r²SCAN run on thallium-doped Si3Ge (P-4m2) containing 3.8×10²⁰ cm⁻³ of substitutional Tl_Si (1.04% of that sublattice), ordered alloy, neutral dopant supercell, mm2 site bonded to 2 Si and 2 Ge, cell not relaxed after doping (undoped r2SCAN lattice), no spin-orbit (remark: not checked against measurements; another form is close in energy, and other methods may prefer it) finished: shift on doping of the fourth-lowest level into which the valence band edge splits = 0.202 eV, spectral weight of the fourth-lowest level into which the valence band edge splits = 35 %